| Compound | Symmetry | Case | Method | Remark | Result |
|---|---|---|---|---|---|
| cubic Cu3Ni4ZrO12 (copper nickel zirconium oxide) | Im-3, No. 204 | - | DFT (r2SCAN) | - | G-modulus 91 GPa; modulus of elasticity 243 GPa |
| orthorhombic CaNiGa4 intermetallic | Cmcm, No. 63 | (112) surface plane | DFT (r2SCAN) | on (112), next to Ca, Ga and Ni | adsorption energy ΔE_ads of H2 dissociated into neighboring fragments, calculated with r2SCAN -0.79 eV |